1. bare Mo(110), surface Mo atom (bonded to 10 Mo, and to Cl of the adsorbate; level with the adsorbate-free surface's top heavy atom; one of 4 alike) beside reacted BCl3 (split into BCl (on Mo) and 2 × Cl (on Mo)), coverage 0.89 per nm²: PBEsol ΔSCF on r2SCAN+rVV10 geometries (remark: its lab check passed, but had no case like this; other products may be lower) binding energy of the Mo 3d5/2 photoemission line (zero at the Fermi level, calibrated using one measured line) 227.74 eV, Mo 3d5/2 CLS relative to the substrate component -0.16 eV